Simulation summary

GGA-PBEsol run on RhSbS in P2₁3, No. 198 finished: frequency of the lowest Γ-point optical mode (negative values denote imaginary frequencies) = 107.6 1/cm, directionally averaged lattice thermal conductivity κL at 300 K = 23.84 W/(m·K), direction-averaged lattice contribution to the thermal conductivity at 300 K with every element isotopically pure = 24.18 W/(m·K)
PET-OMat-S (machine-learned potential) run on Rh₄Pt₃Ir in R3̄m, No. 166, at a pressure of 1.5 GPa finished: frequency of the lowest Γ-point optical mode (negative values denote imaginary frequencies) = 98.74 1/cm